| crystal | symmetry | theory | remark | energy of mixing from TiOs and TiRu in the Pm-3m structure [meV/atom] |
|---|---|---|---|---|
| Ti$_{2}$RuOs | Fm-3m | PBE | doubtful: it includes the strain energy of another functional's geometry | -3.105 |